Computed values

When a surface Mo atom (bonded to 2 O and 10 Mo, and to O of the adsorbate; 1.1 Å below the adsorbate-free surface's top heavy atom) beside intact adsorbed OH on p(2×1)-O/Mo(110) (0.5 ML, threefold hollow) (coverage 0.89 per nm²) is calculated with PBEsol ΔSCF on r²SCAN+rVV10 geometries, the Mo 3d5/2 core-electron binding energy (CEBE) from E_F on a scale anchored to one measured line is 228.37 eV and the ΔE_B(Mo 3d5/2) relative to the substrate line is 0.48 eV. When a Mo atom (in CH3Cl3MoO; bonded to O and 3 Cl, and to 2 O of the surface) of the adsorbed product of the step O-MoCl4* + MeOH → O-MoCl3(OMe)* + HCl (earlier: MoCl5 binds at O-H and loses Cl as HCl) on α-cristobalite SiO2(101) with 4.9 Q³ silanols/nm² (coverage 0.61 per nm²) is calculated with HSE06 ΔSCF on r²SCAN+rVV10 geometries (remark: its lab check passed, but had no case like this; its calibration, in a metal, may not carry over; the product may have lower forms; about the mean of a spin-split line; functionals disagree widely; less sure for a transition metal in a compound), the Mo 3d5/2 binding energy (referenced to the vacuum level of the adsorbate-free surface, calibrated to one measured line) is 238.97 eV. When a Mo atom (in F5Mo; bonded to 5 F, and to 2 W of the surface) of the adsorbed product of the step MoF6 → MoF5* + F* on bare W(110) (coverage 0.88 per nm²) is calculated with r²SCAN ΔSCF on r²SCAN+rVV10 geometries (remark: its lab check passed, but had no case like this; its calibration, in a metal, may not carry over; the product may have lower forms; about the mean of a spin-split line; less sure for a transition metal in a compound), the Mo 3d5/2 core-electron binding energy (CEBE) from E_F on a scale anchored to one measured line is 228.99 eV.